Calculated properties

Crystal  Space group  Case  Method  Conduction band minimum below the vacuum level [eV]  expt.
CsRbSiBrI5  Imm2, No. 44  (010) surface, 4.0 Å thin film  MS2  4.22  -
GaBAs2  R3m, No. 160  (11-20) surface, 7.4 Å thin film  RPBE  4.26  -
cubic lead difluoride  -  (111) surface, 10.2 Å thin film  HSE06@PBE  2.07  -
Mg4SiGe  R-3m  (11-20) surface, 11.2 Å film  r2SCAN+D3(BJ)  3.55  -
h-magnesium monoxide  P6_3/mmc, No. 194  (0001) surface, 6.3 Å thin film  DFT-PBEsol  2.36  MgO (Fm-3m): electron affinity 1 eV
ZrGeO4  C2/m  (100) surface, 16.9 Å film  DFT-PBEsol  3.36  -
SnSi2  C2/m  (100) surface, 18.5 Å film, hydrogen-capped  revPBE  3.85  -
rhombohedral Sb2Se3  R-3m  sheet, 1 layer  DFT (LDA)  4.86  Sb2Se3 (Pnma): electron affinity 4.15 eV
cubic mercury(II) telluride  F-43m, No. 216  (110) surface, 11.8 Å thin film  DFT-PBE  4.53  HgTe (F-43m): electron affinity 5.5 eV
Ga2PAs  C2/m, No. 12  (100) surface, 13.1 Å thin film  SCAN  4.44  -
Sc2SeTe2  R-3m, No. 166  two-dimensional (2D) nanosheet, 2-layer  optB86b-vdW  5.19  -
BaSrO2  R-3m  (11-20) surface, 9.6 Å film  vdW-DF-cx  0.36  -